Computed values

As1 Ca1 Ge2 P1 (No. 10) by rVV10 -> mean separation ⟨d⟩ between phosphorus and its 3 closest neighbors 2.558 Å, mean separation ⟨d⟩ between arsenic and its 3 closest neighbors 2.637 Å
As1 P5 (No. 8) by r2SCAN+D3(BJ) -> mean separation ⟨d⟩ between phosphorus and its 3 closest neighbors 2.261 Å